DFT results

compound; space group; system; functional; remark; result
MnCr2O4; #109; neutral point defect v_Cr, 28 atoms/cell; BLYP; doubtful: the moment doesn't fit the electron count, so bands are partly filled on this k-mesh; "net spin moment of the cell 1.678 μB; largest spin moment on one atom 4.209 μB"
GeSi2N4; #74; neutral point defect v_Si (6-fold site), 28 atoms/cell; PBEsol; doubtful; "net spin moment of the cell 0.353 μB; largest spin moment on one atom 0.057 μB"
Ga4Al3As7; R3m; Sn substituting for Al (site 2 of 3), 1 in 9; r2SCAN; doubtful; "net spin moment of the cell 0.375 μB; largest spin moment on one atom 0.056 μB"
Ta2O5; #59; point defect Cl_O (site 3 of 3), 10% Cl doping; PBEsol; doubtful: the moment doesn't fit the electron count, so bands are partly filled on this k-mesh; "net spin moment of the cell 0.589 μB; largest spin moment on one atom 0.100 μB"
GeSi5N8; #6; neutral point defect v_N (site 3 of 8), 28 atoms/cell; LDA; doubtful; "net spin moment of the cell 0.330 μB; largest spin moment on one atom 0.021 μB"
GaAl4P5; #82; neutral point defect v_P (next to 4 Al), 30 atoms/cell; PBE; -; "net spin moment of the cell 0.999 μB; largest spin moment on one atom 0.036 μB"
NiO; #166; point defect Au_Ni, site fraction 1/14; PBE+U; -; "net spin moment of the cell 1 μB; largest spin moment on one atom 1.605 μB"
LiAuI4; #14; neutral point defect v_I (2-fold site), 24 atoms/cell; PBE+D3(BJ); -; "net spin moment of the cell 1.003 μB; largest spin moment on one atom 0.228 μB"
K2TaNbO6; #123; neutral point defect v_Ta, 40 atoms/cell; PBEsol; doubtful: the moment doesn't fit the electron count, so bands are partly filled on this k-mesh; "net spin moment of the cell 4.878 μB; largest spin moment on one atom 0.506 μB"
BN; -; point defect Si_B in a sheet, 11.1% Si doping; PBEsol; -; "net spin moment of the cell 1 μB; largest spin moment on one atom 0.243 μB"
LiH2OBr; #63; neutral point defect v_Li (2-fold site), 40 atoms/cell; WC; doubtful: the moment doesn't fit the electron count, so bands are partly filled on this k-mesh; "net spin moment of the cell 0.861 μB; largest spin moment on one atom 0.121 μB"
C; -; point defect N_C in a sheet, with 5.56% nitrogen and +1.5% equibiaxial strain in the sheet plane; HSE06; doubtful: the k-mesh, or the interpolation on it, may be too coarse; "net spin moment of the cell 0.000 μB; largest spin moment on one atom 0.001 μB"
BMgO₃Rb; P6₃/mmc; Zn substituting for B, 1 in every 6 substituted; r2SCAN; -; "net spin moment of the cell 0.991 μB; largest spin moment on one atom 0.156 μB"
cobalt blue (CoAl2O4); -; neutral point defect Co_Al, 28 atoms/cell; AM05; -; "net spin moment of the cell 0.000 μB; largest spin moment on one atom 2.495 μB"
InGa2AlO6; #146; point defect Ti_In, site fraction 1/4; LDA; doubtful; net spin moment of the cell 0.925 μB
rock salt MgSe; #225; point defect As_Se, site fraction 1/27; PBE; -; "net spin moment of the cell 1 μB; largest spin moment on one atom 0.273 μB"
1T-HfS2; -; point defect As_S, (0001)-oriented, in-plane biaxial strain of -1%, 1 of 18 sites doped; PBE; doubtful; "net spin moment of the cell 0.333 μB; largest spin moment on one atom 0.151 μB"
InAl3O6; #146; neutral point defect v_In, 40 atoms/cell; PBE; -; "net spin moment of the cell 3 μB; largest spin moment on one atom 0.440 μB"
HfNiGe; #119; neutral point defect Ni_Hf, +2% biaxial epitaxial strain on (001) (ordered-phase indexing), 24-atom simulation cell; AM05; -; "net spin moment of the cell 1.9 μB; largest spin moment on one atom 0.809 μB"
CuCrS2; #160; point defect Mn_Cr, site fraction 1/7; LDA; -; "net spin moment of the cell 21.93 μB; largest spin moment on one atom 3.614 μB"
MgZnO2; #187; point defect N_O (next to 3 Mg and 2 Zn), 25% N doping; PBEsol+U; -; "net spin moment of the cell 0.949 μB; largest spin moment on one atom 0.519 μB"
CoCO3; #167; point defect B_C, 12.5% B doping; r2SCAN; not the ground state; "net spin moment of the cell 25 μB; largest spin moment on one atom 2.789 μB"
Sn4Ge3Si5; #8; neutral point defect v_Ge (next to 3 Si and 1 Sn), 36 atoms/cell; r2SCAN; doubtful; "net spin moment of the cell 0.222 μB; largest spin moment on one atom 0.038 μB"
CdZnTe2; #160; neutral point defect v_Cd, 28 atoms/cell; HSEsol; doubtful; net spin moment of the cell 2 μB